DFT results

bare Ru(0001) versus α-cristobalite SiO2(101) with 4.9 NH2 per nm², initial uptake of bis(cyclopentadienyl)ruthenium with no inhibitor, precursor supplied at 10 Pa by transition-state theory on r2SCAN+rVV10 (no better than guessing on published processes) (remark: this method missed its lab check on sticking probabilities; first steps on ideal surfaces, not a film's selectivity; the slab has a lower form; this approach missed its lab check on selectivity; uptake on Ru(0001) may be too high; uptake on aminated cristobalite may be too high) => log10 of the uptake rate on Ru(0001) over that on aminated cristobalite (150 °C) 26.1, log10 of the uptake rate on Ru(0001) over that on aminated cristobalite (250 °C) 21.1, log10 of the uptake rate on Ru(0001) over that on aminated cristobalite (350 °C) 18.0
hydroxylated hexagonal La2O3(0001), with 10.0 OH per nm², reaction C4H9S* + H* → BuSH at a full inhibitor layer of butanethiol (bound by BuSH + OH* → C4H9S* + H2O; 5.8 per nm²), 1.20 nm² cell by transition-state theory on optB88-vdW//r2SCAN+rVV10 (remark: r2SCAN+rVV10 missed its lab check on layers' densities and losses; the loss may only thin the layer; the slab has a lower form; the surface has many forms, and lower ones may exist) => log10 of the site-normalized net reaction rate in s⁻¹ at 150 °C, with competing channels neglected 2.5, log10 of the site-normalized net reaction rate in s⁻¹ at 250 °C, with competing channels neglected 5.5, log10 of the site-normalized net reaction rate in s⁻¹ at 350 °C, with competing channels neglected 7.5, log10 of the site-normalized net reaction rate in s⁻¹ at 450 °C, with competing channels neglected 8.8
amorphous SiO2 with 4.1 OH per nm², H2 adsorbed on a full inhibitor layer of butyltrihydroxysilane (bound by Si(nBu)(OH)3 + H* → SiC4H11O2* + H2O; 2.8 per nm²), 1.45 nm² cell, gas at 10 Pa by transition-state theory on HSE06-D3(BJ)//r2SCAN+rVV10 (remark: r2SCAN+rVV10 missed its lab check on layers' densities and losses; one patch of a glass that a learned potential made; the slab has a lower form) => log10 of the equilibrium fractional coverage of the molecular (non-dissociated) precursor state at 250 °C, ignoring its reactions -7.3
bare rhodium(111), full inhibitor layer of (dimethylamino)trimethylsilane (bound by SiMe3(NMe2) → SiC5H14N* + ½ H2), 0.99 nm² supercell, coverage of 2.0 molecules/nm² by r2SCAN+rVV10 => E_vac − EF 3.41 eV
a-Si3N4 with 4.3 NH2/nm² and 4.3 NH/nm², reaction N-H* + Ru(EtCp)2 → N-Ru(EtCp)* + EtCpH (Ru(EtCp)2 = bis(ethylcyclopentadienyl)ruthenium) at a full inhibitor layer of pinacolborane (bound by HBpin + H* → BC6H12O2* + H2; 1.7 per nm²), A = 1.16 nm² per cell by r2SCAN+rVV10 (remark: not checked against measurements; its edge-sharing tetrahedra may be unusually reactive; one patch of a glass that a learned potential made; the slab has a lower form) => ETS relative to the separated reactants 1.90 eV, ETS − EIS, with the adsorbed state as initial state (IS) 2.64 eV, inhibitor-induced shift in transition-state energy (inhibited minus uninhibited surface, each at its best site) 0.29 eV, reaction energy with the products still adsorbed, referenced to the separated reactants 1.42 eV, E(separated products) − E(separated reactants) 2.61 eV
TiN(100) (clean surface), reaction [C4H9S]* + GaMe3 → Me* + [C4H9S]GaMe2 (GaMe3 = trimethylgallium) at a full inhibitor layer of butanethiol (bound by BuSH → C4H9S* + ½ H2; 5.6 per nm²), less one molecule per cell,, A = 1.78 nm² per cell by rev-vdW-DF2//r2SCAN+rVV10 (remark: not checked against measurements; in the adsorbed product the ligand only bridges to the surface; the reference layer relaxed to a lower form) => reaction energy with the products still adsorbed, referenced to the separated reactants 0.41 eV
hydroxylated monoclinic HfO2(-111), with 2.3 terminal OH and 2.3 bridging OH per nm², reaction MoO2Cl2 → MoO2Cl* + Cl* at a full inhibitor layer of (dimethylamino)trimethylsilane (bound by SiMe3(NMe2) + H* → SiC3H9* + C2H7N; 3.1 per nm²), 1.31 nm² cell by rev-vdW-DF2//r2SCAN+rVV10 (remark: not checked against measurements; the top may be a constrained point on the way into the layer; the top of the way in, as none of the reaction's own was located) => ETS relative to the separated reactants 0.59 eV
bare copper(111), reaction Ru(tmm)(CO)3 → Ru(tmm)(CO)2* + CO* (Ru(tmm)(CO)3 = tricarbonyl(trimethylenemethane)ruthenium) at a full inhibitor layer of butylamine (bound by BuNH2 → C4H10N* + ½ H2; 6.1 per nm²), 1.48 nm² surface unit cell, gas-phase pressure of 10 Pa by transition-state theory on rev-vdW-DF2//r2SCAN+rVV10 (remark: not checked against measurements; a surface atom is drawn up, over an unknown barrier; from a constrained structure, not a true saddle; with estimated vibrations) => common logarithm of the forward reaction rate coefficient (per second, from the adsorbed state) at 250 °C -34.4
Si(100)-2×1:Cl, with a single Cl on every dimer atom, methoxo(methyl)bis(methylcyclopentadienyl)hafnium adsorbed, 1.18 nm² surface unit cell, gas-phase pressure of 10 Pa by transition-state theory on HSE06-D3(BJ)//r2SCAN+rVV10 (remark: not checked against measurements) => log10 of the equilibrium fractional coverage of the molecular (non-dissociated) precursor state at 250 °C, ignoring its reactions -8.8
disordered RuO2/Ru(0001) with 3.8 OH nm⁻², a stand-in for ruthenium's native oxide, dichlorobis(cyclopentadienyl)hafnium adsorbed, 1.57 nm² surface unit cell, gas-phase pressure of 10 Pa by transition-state theory on optB88-vdW//r2SCAN+rVV10 (remark: not checked against measurements; includes a rearrangement of the surface; its electronic state is in doubt; one patch of a glass that a learned potential made) => log10 of the equilibrium fractional coverage of the molecular (non-dissociated) precursor state at 250 °C, ignoring its reactions -0.7
bare platinum(111), bis(acetylacetonato)dioxomolybdenum adsorbed, 1.67 nm² surface unit cell, gas-phase pressure of 10 Pa by transition-state theory on rev-vdW-DF2//r2SCAN+rVV10 (remark: this method missed its lab check on desorption; its electronic state is in doubt) => log10 of the equilibrium fractional coverage of the molecular (non-dissociated) precursor state at 250 °C, ignoring its reactions -2.5
bare WC(0001), ending in W, MoO2Cl2 adsorbed on a full inhibitor layer of aniline (bound by aniline → C6H6N* + ½ H2; 3.4 per nm²), less one molecule per cell,, 0.88 nm² cell, gas at 10 Pa by transition-state theory on rev-vdW-DF2//r2SCAN+rVV10 (remark: not checked against measurements; the layer has a lower form; with estimated vibrations) => log10 of the equilibrium fractional coverage of the molecular (non-dissociated) precursor state at 400 °C, ignoring its reactions 0.0